With HSE06 hybrid DFT, we obtain for RbLaMgSe$_3$ (Cmcm) a calculated smallest direct gap of 3.47 eV, a calculated band gap in the presence of spin-orbit coupling of 3.22 eV and a calculated min. direct gap (incl. SOC) of 3.34 eV.